DFT results

| Compound | Symmetry | Theory | Bulk modulus [GPa] |
|---|---|---|---|
| ordered Ga0.4Al0.6P0.2As0.8 | Imm2, no. 44 | PET-OMat-S (machine-learned potential) | 67 |
| Cu2TlAlSe4 | I-42m, no. 121 | SevenNet-0 (machine-learned potential) | 52 |